r2SCAN+rVV10 gives KBaGe3Te in Cmcm a net moment of 0.00 μB/atom.
r2SCAN+rVV10 predicts that Ba5H2O2I4 in Ama2 has a net moment of 0.00 μB/atom.
DFT (r2SCAN) predicts that Mg3Ni20P6 in Fm-3m has a net moment of 0.00 μB/atom.
DFT (r2SCAN) gives LiTcGa2 in I4/mmm a net moment of 0.00 μB/atom.
r2SCAN+rVV10 predicts that CaSn3As4 in Pm-3m has a net moment of 0.00 μB/atom.
hybrid DFT (HSE06) gives CsYZnTe3 in Cmcm a net moment of 0.00 μB/atom.
r2SCAN+rVV10 predicts that LiInTe2 in I41/amd has a net moment of 0.00 μB/atom.
DFT (r2SCAN) predicts that GaAl in Aem2 has a net moment of 0.00 μB/atom.
DFT (r2SCAN) predicts that FrNa2 in Imma has a net moment of 0.00 μB/atom.
DFT (r2SCAN) gives Li4CaBi2 in R-3m a net moment of 0.00 μB/atom.
PBE0 predicts that Cs2HfF6 in P-3m1 has a net moment of 0.00 μB/atom.
r2SCAN+rVV10 gives HfO(C4O4) in P4/m a net moment of 0.00 μB/atom.
r2SCAN+rVV10 predicts that K2MgCl4 in I4/mmm has a net moment of 0.00 μB/atom.
r2SCAN+D4 gives LiPH2Se2 in C2/m a net moment of 0.00 μB/atom.
DFT (r2SCAN) predicts that Pb3AsSe2 in P-3m1 has a net moment of 0.00 μB/atom.
DFT (r2SCAN) gives Cs2Pb2Si4O11 in C2/m a net moment of 0.00 μB/atom.
DFT (r2SCAN) predicts that MgZnGa6 in Fm-3m has a net moment of 0.00 μB/atom.
DFT (r2SCAN) gives orthorhombic BiTaO4 a net moment of 0.00 μB/atom.
DFT (r2SCAN) gives Zr3CdO in Pm-3m a net moment of 0.00 μB/atom.
DFT (PBE) gives Re2Co in P63/mmc a net moment of 0.00 μB/atom.
r2SCAN+rVV10 predicts that TlPb2Bi in P4/mmm has a net moment of 0.00 μB/atom.
DFT (r2SCAN) gives LuPd3B in Pm-3m a net moment of 0.00 μB/atom.
DFT (r2SCAN) predicts that Tl2BaS2 in P-3m1 has a net moment of 0.00 μB/atom.
DFT (PBEsol) gives Hf2PS in P-6m2 a net moment of 0.00 μB/atom.
r2SCAN+rVV10 predicts that CaTaN2 in P63/mmc (remark: the magnetic order is undecided) has a net moment of 0.15 μB/atom.
r2SCAN+rVV10 gives Na3SbO4 in P2/c a net moment of 0.00 μB/atom.
DFT (r2SCAN) predicts that BaCaGa4O8 in Imm2 has a net moment of 0.00 μB/atom.
DFT (r2SCAN) gives Lu2RhIr in P4/mmm (remark: the magnetic order is undecided) a net moment of 0.02 μB/atom.
r2SCAN+rVV10 gives AgGaGeSe4 in I-4 a net moment of 0.00 μB/atom.
DFT (r2SCAN) gives Li7Cu4Si4 in P-4m2 a net moment of 0.00 μB/atom.
r2SCAN+rVV10 gives NO3Cl in P21 a net moment of 0.00 μB/atom.
DFT (r2SCAN) predicts that Pt3CuB in R3c has a net moment of 0.00 μB/atom.